Simulation summary

At the RPBE//r²SCAN+rVV10 level, the reaction SnH4(g) → SnH3* + H* (dissociative adsorption) at two bonded surface atoms (bare Si and bare Si) on H-covered Si(110) surface, apart from the reacting sites (surface supercell of 1.25 nm²) (remark: r2SCAN+rVV10 missed its lab check on barriers) shows an activation energy from the adsorbed state of 0.08 eV, an energy of the transition state above the separated reactants of 0.05 eV and a backward reaction barrier of 2.00 eV. At the HSE06-D3(BJ)//r²SCAN+rVV10 with a ωB97M-V cluster correction level, the etch step (*O)2Si(OH)2 + H2O(g) → (*O)Si(OH)3 + *OH (H2O breaking the Si-O back bond; once the site has reacted with 1 H2O) on OH-terminated amorphous SiO$_2$ (4.1 OH nm⁻²) (surface Si with pre-reaction bonds to O of 1.62, 1.63, 1.63 and 1.64 Å, of which the 1.63 Å one breaks, lateral cell area 1.45 nm²) (remark: r2SCAN+rVV10 missed its lab check on barriers; a higher saddle may lie on the way; one patch of a glass that a learned potential made; one site of one small amorphous model; the surface is metastable, as it has a lower form) shows an activation energy from the adsorbed state of 1.84 eV, a ΔE$_{TS}$ vs. isolated reactants of 1.12 eV and a ΔE‡_rev of 1.53 eV. According to ωB97M-V//r²SCAN+rVV10, the reaction [C5H7O2]* + Hf(NEtMe)4 → NEtMe* + [C5H7O2]Hf(NEtMe)3 (Hf(NEtMe)4 = tetrakis(ethylmethylamido)hafnium) at a full inhibitor layer of acetylacetone (enol) (bound by Hacac + NH2* → C5H7O2* + NH3; 3.4 per nm²), less one molecule per cell, on amorphous Si3N4 with 4.3 NH2 and 4.3 NH per nm² (1.16 nm² cell) (remark: not checked against measurements; crowded by its periodic images; from a constrained structure, not a true saddle; its edge-sharing tetrahedra may be unusually reactive; one patch of a glass that a learned potential made; the slab has a lower form) has an activation barrier from the adsorbed state of 3.81 eV. According to r²SCAN+rVV10, the ligand transfer F* + SiCl4 → Cl* + SiFCl3, which hands Cl to a top Hf atom (originally bonded to 5 F and 3 O; already with 2 Cl in place of as many F; already 2.8 Å from its original site) on fluorinated (-111)-oriented slab of monoclinic HfO$_2$ with 18.3 × 10¹⁴ fluorine atoms per cm² (cell area 1.31 nm²) (remark: this method missed its lab check on barriers; a higher saddle may lie on the way; the barrier may be largely the molecule's release from another site; the starting surface has a lower form; the surface is metastable, as it has a lower form) has an activation energy from the adsorbed state of 1.08 eV, a ΔE$_{TS}$ (relative to the separated reactants) of 0.47 eV, a reverse activation barrier relative to the adsorbed products of 1.45 eV and an overall barrier including desorption (largest rise from any state to a later one) of 1.08 eV. At the PBE0-D3(BJ) on r²SCAN+rVV10 geometries level, the reaction Si-CH3 + H2O → Si-OH + CH4 of one molecule with one Si-CH3 bond in a-SiC:H with 42 at.% H (modeled as Si$_{40}$C$_{44}$H$_{60}$) (at the bond with the most stable TS found) (remark: barely checked against measurements; the glass is a bond-switching model; probably about 0.2 eV too low, to judge by coupled cluster on molecules) shows an activation energy E$_a$ from the lowest-energy pre-reaction state at the bond of 1.89 eV. According to rev-vdW-DF2//r²SCAN+rVV10, the reaction Si2H5* → SiH(SiH3)* + H* (decomposition of an adsorbed fragment; the group's H moves to a surface Si atom that is three or more bonds from its site, and its Si atom bonds to a surface Si atom that is bonded to its site) at the two atoms of one dimer (Si-Si2H5 and Si-H) on Si$_{0.5}$Ge$_{0.5}$(001)-(2×1) at the Si in-plane lattice parameter (ε = −2.0%), otherwise clean (surface supercell of 2.36 nm²) (remark: r2SCAN+rVV10 missed its lab check on barriers; a lower path may exist; a spin crossing wasn't calculated; a structure isn't fully relaxed; one random arrangement of the alloy) has an E$_{act}$ of 1.10 eV, a backward reaction barrier of 0.53 eV and an overall kinetic barrier (largest cumulative energy climb between any state and a later one) of 1.10 eV. At the rev-vdW-DF2//r²SCAN+rVV10 level, the reaction SiPh(OMe)3 → C9H13O3Si* + H* (by C-H scission; SiPh(OMe)3 = trimethoxy(phenyl)silane) on bare Mo(110) (1.12 nm² cell) (remark: r2SCAN+rVV10 missed its lab check on barriers; crowded by its periodic images) shows an activation barrier from the adsorbed state of 0.81 eV and a saddle-point energy relative to the isolated reactants of -3.17 eV. According to RPBE//r²SCAN+rVV10, the reaction Cl* + H* → HCl(g) (recombinative desorption) at an adatom and the nearest rest atom (Ge-Cl and Ge-H) on otherwise clean Ge(111)-(2×2) with adatoms (surface supercell of 1.66 nm²) (remark: r2SCAN+rVV10 missed its lab check on barriers) has an E$_{act}$ of 1.17 eV, an E$_a$,rev (from adsorbed products) of 0.24 eV and an overall energy barrier including desorption (largest rise from any state to a later one) of 1.17 eV. According to HSE06-D3(BJ)//r²SCAN+rVV10, the reaction C10H23OSi* + H* → C10H24OSi at a full inhibitor layer of (dimethylamino)dimethyl(octyl)silane (bound by SiMe2(nOct)(NMe2) + H* → SiC10H23* + C2H7N; 2.7 per nm²) on amorphous Al$_2$O$_3$ surface with an OH density of 7.2 nm⁻² (supercell area of 1.11 nm²) (remark: r2SCAN+rVV10 missed its lab check on layers' densities and losses; crowded by its periodic images; one patch of a glass that a learned potential made; the slab has a lower form) has a ΔE‡ of 0.40 eV. At the optB88-vdW//r²SCAN+rVV10 level, the reaction Hacac → acac* + H* (by O-H scission; Hacac = acetylacetone (enol)) on OH-terminated disordered RuO$_2$ layer on Ru(0001) at 3.8 OH/nm², modelling native ruthenium oxide (supercell area of 1.57 nm²) (remark: r2SCAN+rVV10 missed its lab check on barriers; a lower path may exist; its electronic state is in doubt; one patch of a glass that a learned potential made) shows an activation barrier from the adsorbed state of 0.49 eV and a saddle-point energy relative to the isolated reactants of -0.72 eV. According to optB88-vdW//r²SCAN+rVV10, the reaction O-H* + WCl5 → O-WCl4* + HCl on Cu$_2$O(100) with a bridging OH density of 5.6 nm⁻², as a model of the native oxide on Cu (supercell area of 1.43 nm²) (remark: r2SCAN+rVV10 missed its lab check on barriers; a lower, reacted state exists; an electron probably moves on adsorption; includes a rearrangement of the surface) has an activation barrier from the adsorbed state of 0.40 eV. At the rev-vdW-DF2//r²SCAN+rVV10 level, the reaction Mo(C6H6)2 → C12H11Mo* + H* (by C-H scission) at a full inhibitor layer of aniline (bound by aniline → C6H6N* + ½ H2; 2.0 per nm²) on bare W(110) (1.48 nm² cell) (remark: not checked against measurements; a spectator ligand has slipped on or left its metal; an unconfirmed saddle; other bonds change too) shows an activation barrier from the adsorbed state of 1.41 eV. At the rev-vdW-DF2//r²SCAN+rVV10 level, the reaction CH3* + H* → CH4(g) (recombinative desorption) at an atom of a step's edge and the lower terrace's nearest (C-CH3 and Si-H) on 4H-SiC(0001) with single-bilayer steps and hydrogen passivation everywhere but the reaction site (surface supercell of 2.62 nm²) (remark: r2SCAN+rVV10 missed its lab check on barriers; a state with two lone dangling bonds may have a lower, spin-polarized form) shows an E$_{act}$ of 3.35 eV and an E$_a$,rev (from adsorbed products) of 1.01 eV. According to optB88-vdW//r²SCAN+rVV10, the reaction O-H* + HfCl4 → O-HfCl3* + HCl on TiN(111), with a full layer of O in the places of the next N, and H on one O in three (0.93 nm² cell) (remark: r2SCAN+rVV10 missed its lab check on barriers; a higher saddle may lie on the way; includes a surface proton's move; other bonds change too) has an activation barrier from the adsorbed state of 0.27 eV. At the rev-vdW-DF2//r²SCAN+rVV10 level, the etch step HF(g) → F (on 1 Si) + H (on 1 Co and 1 Si) (HF breaking its H-F bond) on Si-Co-Si trilayer termination of clean CoSi$_2$(111) (cell area 1.10 nm²) (remark: not checked against measurements) shows an activation energy from the adsorbed state of 0.34 eV, a ΔE$_{TS}$ (relative to the separated reactants) of 0.12 eV and a backward reaction barrier of 1.68 eV. According to RPBE//r²SCAN+rVV10, the reaction SiH3(NiPr2) → SiH3* + NiPr2* (dissociative adsorption) on adsorbate-free Ru(0001) (surface supercell of 1.01 nm²) (remark: r2SCAN+rVV10 missed its lab check on barriers; a barrierless path may exist; a higher saddle may lie on the way; a lower path may exist; other bonds change too) has an activation energy from the start of the reaction path of 1.03 eV, an energy of the transition state above the separated reactants of -0.15 eV and a backward reaction barrier of 0.38 eV.